Calculated properties

CeSnO₄ in P4/mmm, #123, -4.5% biaxial strain in the (001) plane
functional: DFT (r2SCAN)
E_strain: 77.14 meV per atom
average in-plane normal stress (+ tensile, − compressive): -23.88 GPa

Ga₃AlPAs₃ in P3m1, #156, +1% biaxial strain in the (0001) plane
functional: PET-OMat-S+D3(BJ) (machine-learned potential)
E_strain: 2.284 meV per atom
average in-plane normal stress (+ tensile, − compressive): 1.620 GPa